[DFT-PBEsol] AgAlMg₂O₄ (I4̄2m): average volume per atom = 12.2 A^3/atom
[SOGGA] Ge₂Si₂TaTi (C2/m): mean density of states in a window of roughly ±0.2 eV centred on EF = 0.475 states/eV per atom
[DFT-r2SCAN] CaZnRuSi2 (I-4m2): density ρ = 5.186 g/cm³, mean nearest-neighbour distance = 2.567 Å, unit-cell parameter a = 4.037 Å, lattice parameter c = 10.32 Å, mean Zn-site bond distance (CN = 4) = 2.433 Å
[BLYP] CdO (Fm3̄m), (001) in-plane biaxial strain of +2.4%: mean density of states in a window of roughly ±0.2 eV centred on EF = 0.232 states/eV per atom, Fermi velocity averaged over the Fermi surface = 2.104 10⁵ m/s, E(ε) − E(0) = 8.049 meV atom⁻¹, mean biaxial stress (tension positive) = 3.473 GPa
[BLYP] Mo₃V (P4/mmm): average volume per atom = 15.8 A^3/atom
[MS-B86bl] wurtzite CdSe (P6₃mc), ε_[112̄0] = -1.5%, uniaxial: theoretical band gap Eg = 0.86 eV [lab value: unstrained CdSe (P63mc): band gap 1.74 eV (300 K)]
[MACE-MPA-0 (machine-learned potential)] O₇Si₂Y₂ (Fd3̄m): polycrystalline longitudinal elastic wave velocity vl = 8.739 km s⁻¹, S-wave velocity of the polycrystalline material = 4.868 km s⁻¹, θD from elastic constants = 738.9 K
[PET-OMAD-S (machine-learned potential)] Co₂N (Pnnm), shear strain of +5.4% between the [001] and [100] directions: E(ε) − E(0) = 7.821 meV atom⁻¹, shear stress = 5.333 GPa
[r2SCAN+D3(BJ)] B3 BeSe: ε(0) = 7.4
[DFT-HSE06] Ca2LaTaO6 (C2/m): theoretical band gap Eg = 4.95 eV
[PBEsol+SOC] Co₂GdGe₂ (I4/mmm) (remark: not the ground state): theoretical band gap Eg = 0.00 eV
[DFT-r2SCAN] Ti4Cr (I4/m), +3% biaxial strain in the (001) plane, other dimensions held: frequency of the lowest Γ-point optical mode (negative values denote imaginary frequencies) = 74.21 cm^-1